At the GGA-PBEsol level, tetragonal EuCo4P3 in No. 123 shows a lowest ω$_{opt}$(Γ) (< 0 if imaginary) of 103.7 cm⁻¹.